{"formula": "SnSi3O8", "sg": "P3", "xc": "WC", "remark": "doubtful: it includes the strain energy of another functional's geometry", "energy of mixing from SiO2 and SnO2 in the P6322 structure [meV/atom]": 9.378}
{"formula": "SnSiO4", "sg": "No. 173", "xc": "SCAN", "remark": "doubtful: it includes the strain energy of another functional's geometry", "energy of mixing from SiO2 and SnO2 in the P6322 structure [meV/atom]": 6.358}